{"compound": "individual Zn adatom at the Ti(0001) B-step with triangular microfacets", "method": "PBEsol", "distance to the nearest Ti atom (at the step's foot) [Å]": 2.67, "magnitude of its Hirshfeld spin moment (at the step's foot) [μB]": 0.00}
{"compound": "single Pd adatom on the adsorbate-free Ti-terminated TiN(111) face", "method": "rev-vdW-DF2", "remark": "the program warned about an electronic state", "distance to the nearest Ti atom (at its lowest site) [Å]": 2.55, "height above the clean surface's outermost atom (at its lowest site) [Å]": 1.92, "Bader charge (at its lowest site) [e]": -0.97, "magnitude of its Hirshfeld spin moment (at its lowest site) [μB]": 0.07}